Computed values

r²SCAN gives Ti5Ir3 [P4/mmm] a magnetic moment per atom of 0.00 Bohr magnetons per atom.

r²SCAN predicts that Gd<sub>2</sub>MgCo<sub>2</sub> [Cmmm] has a magnetic moment per atom of 2.58 Bohr magnetons per atom.

HSE predicts that LaMoO<sub>4</sub> [I4<sub>1</sub>/a] has a magnetic moment per atom of 0.00 Bohr magnetons per atom.

HSE predicts that rocksalt-derived Mg<sub>2</sub>NbN<sub>3</sub> [C2/m] has a magnetic moment per atom of 0.00 Bohr magnetons per atom.

r²SCAN predicts that Sc<sub>3</sub>SiSe<sub>2</sub> [C2/c] has a magnetic moment per atom of 0.00 Bohr magnetons per atom.

HSE06+D3 gives CuHg<sub>2</sub>GaTe<sub>4</sub> [Pmn2<sub>1</sub>] a magnetic moment per atom of 0.00 Bohr magnetons per atom.

r2SCANh gives GaTi<sub>7</sub>O<sub>16</sub> [Immm] a magnetic moment per atom of 0.02 Bohr magnetons per atom.

r²SCAN predicts that Cd<sub>2</sub>SiTe<sub>4</sub> [I-42m] has a magnetic moment per atom of 0.00 Bohr magnetons per atom.

GGA-PBEsol gives Zr<sub>4</sub>PtCu [I422] a magnetic moment per atom of 0.00 Bohr magnetons per atom.

r²SCAN predicts that Y3SnN2 [P63/mmc] has a magnetic moment per atom of 0.00 Bohr magnetons per atom.

r²SCAN predicts that scheelite-type KTcO<sub>4</sub> [I4<sub>1</sub>/a] has a magnetic moment per atom of 0.00 Bohr magnetons per atom.

r²SCAN predicts that SmGaTe<sub>2</sub> [R-3m] (remark: 4f moments left out) has a magnetic moment per atom of 0.00 Bohr magnetons per atom.

r²SCAN predicts that InGaSe<sub>3</sub> [P6<sub>1</sub>] has a magnetic moment per atom of 0.00 Bohr magnetons per atom.

GGA-PBEsol gives 6H-CaAlSi a magnetic moment per atom of 0.00 Bohr magnetons per atom.

r2SCAN+rVV10 gives Ba5O4 [I4/m] a magnetic moment per atom of 0.00 Bohr magnetons per atom.

r²SCAN predicts that D019 Fe<sub>3</sub>Ga has a magnetic moment per atom of 1.84 Bohr magnetons per atom.

r²SCAN predicts that Y<sub>4</sub>CoSe<sub>3</sub> [P2/c] has a magnetic moment per atom of 0.00 Bohr magnetons per atom.

r²SCAN predicts that NaI<sub>3</sub>O<sub>8</sub> [P-4] has a magnetic moment per atom of 0.00 Bohr magnetons per atom.

r2SCAN+rVV10 predicts that KAg3Te2 [P-1] has a magnetic moment per atom of 0.00 Bohr magnetons per atom.

r²SCAN predicts that Th3Pb [Pm-3m] has a magnetic moment per atom of 0.00 Bohr magnetons per atom.

r2SCAN+rVV10 gives SrSc2O2 [I4/mmm] a magnetic moment per atom of 0.00 Bohr magnetons per atom.

r²SCAN predicts that Sc<sub>2</sub>IrCd [Pmmm] has a magnetic moment per atom of 0.00 Bohr magnetons per atom.

r2SCAN+rVV10 gives Zn<sub>5</sub>TeSe<sub>4</sub> [I-4] a magnetic moment per atom of 0.00 Bohr magnetons per atom.

r²SCAN gives Ge<sub>4</sub>SeS<sub>3</sub> [P-1] a magnetic moment per atom of 0.00 Bohr magnetons per atom.